Simulation summary

Task: estimate the SevenNet-l3i5 (machine-learned potential) result for Mo2GeSn (P3m1).
Answer: lowest zone-center optical phonon frequency (negative if imaginary) 107.0 cm-1

Task: estimate the MACE-MPA-0 (machine-learned potential) result for LiBiSe3 (R-3c) (remark: doubtful: it relaxed to a cell whose proportions differ from the given one's by over 8%).
Answer: formation energy per atom -0.26 eV atom⁻¹

Q: What does DFT (PBE) give for LuF3 (P-3m1) (biaxial ε∥ = +1.2%, (0001) plane)?
A: The cell parameter a is 3.919 Å, the c-axis lattice parameter is 4.245 Å, the D_calc is 6.822 g/cm3, the average nearest-neighbor distance is 2.212 Å, the shortest F–neighbor distance in the first coordination shell is 2.122 Å and the longest F–X distance (X = first-shell neighbor) is 2.414 Å.
In the lab, unstrained LuF3 (Pnma) shows a density of 8.3 g/cm³.

Q: What does DFT (PBE) give for 2H-ScCuO2 (P63/mmc) (-1.6% biaxial strain in the (0001) plane)?
A: The static dielectric constant κ is 13.4.

Task: estimate the DFT (PBE) result for ordered PbS0.8Se0.2 (C2/m).
Answer: formation energy per atom -0.55 eV atom⁻¹

Task: estimate the DFT-LDA result for MgAgAs-type HfNiSn.
Answer: hole eff. mass (directional harmonic avg.) 0.543 m0

Q: What does DFT (PBE) give for GeSi5C5Sn (R3) (biaxial ε∥ = +2%, (0001) plane)?
A: The cell volume per atom is 13.3 Å^3/atom.

Q: What does DFT (PBE) give for Co4Ga13P4 (F-43m)?
A: The cell parameter a is 11.07 Å.